DFT results

Calculations on rhombohedral BiAlO3 in R3c with PBEsol yield a bulk modulus K of 140 GPa.
With MACE-MPA-0 (machine-learned potential), we obtain for La4Ru2MnFeSi4 in I-42m a bulk modulus K of 45 GPa.
With PBE, we obtain for ordered In₀.₈Ga₀.₂As in Imm2 a bulk modulus K of 50 GPa.
Calculations on Au₃PS₃ in R3c with PET-MAD-S 1.6 (machine-learned potential) yield a bulk modulus K of 31 GPa.
With PBEsol, we obtain for B6P5N in Cm a bulk modulus K of 187 GPa.
With MACE-MPA-0 (machine-learned potential), we obtain for Ta₃CoW₂Mo₃ in R3 a bulk modulus K of 262 GPa.
Calculations on Hf2TiSnS8 in Cm with PET-MAD-S 1.6+D3(BJ) (machine-learned potential) yield a bulk modulus K of 37 GPa.
Calculations on InAlSe₃ in R32 with PET-MAD-S 1.6 (machine-learned potential) yield a bulk modulus K of 74 GPa.